Calculated properties

Crystal  Space group  Method  Remark  Result
Eu2PuMoO6  C2/m  HSE  -  calculated minimum direct band gap 0.09 eV
AlNSBr3  P21/c  HSE  -  calculated minimum direct band gap 2.69 eV; calculated energy gap including spin-orbit interaction 2.62 eV
PrHoS3  Cmcm  r²SCAN  4f levels left out  calculated minimum direct band gap 1.47 eV
RbMgRhCl6  P312  HSE  -  calculated minimum direct band gap 3.66 eV; calculated energy gap including spin-orbit interaction 3.59 eV
BaCa2MgSi2O8  P-3  GW (G0W0 from r2SCAN)  -  calculated minimum direct band gap 8.22 eV; quasiparticle residue at the top of the valence band 0.79; QP weight at the CBM 0.86; calculated energy gap including spin-orbit interaction 8.12 eV; calculated spin-orbit-corrected direct band-gap energy 8.21 eV
Na3Sr2PaSe6  C2/m  HSE  -  calculated minimum direct band gap 2.86 eV; calculated energy gap including spin-orbit interaction 2.75 eV; calculated spin-orbit-corrected direct band-gap energy 2.75 eV
Ba2TeS  R3m  HSE  -  calculated minimum direct band gap 2.71 eV; calculated energy gap including spin-orbit interaction 2.17 eV; calculated spin-orbit-corrected direct band-gap energy 2.60 eV
Rb3CePu2O9  Cm  HSE  -  calculated minimum direct band gap 2.26 eV
barium hydroxybromide (Ba(OH)Br)  P63mc  r²SCAN  -  calculated minimum direct band gap 5.15 eV
Nd6N3S4Br  Pnma  HSE  4f levels left out  calculated minimum direct band gap 2.40 eV
C10H8N8  P-1  HSE  -  calculated minimum direct band gap 3.66 eV; calculated energy gap including spin-orbit interaction 3.65 eV
Mn5W(PO4)6  P1  HSE  -  calculated minimum direct band gap 1.94 eV; calculated energy gap including spin-orbit interaction 1.66 eV
In3GaSb4  P-43m  GW (G0W0 from HSE06)  -  calculated minimum direct band gap 0.39 eV; quasiparticle residue at the top of the valence band 0.76; QP weight at the CBM 0.77
Cu2Cr3TaS8  R-3m  HSE  -  calculated minimum direct band gap 0.51 eV
Ac3CrN5  I4/mcm  HSE  -  calculated minimum direct band gap 1.24 eV; calculated energy gap including spin-orbit interaction 1.01 eV; calculated spin-orbit-corrected direct band-gap energy 1.07 eV
YCuSe2  P-421m  HSE  -  calculated minimum direct band gap 2.01 eV; calculated energy gap including spin-orbit interaction 2.01 eV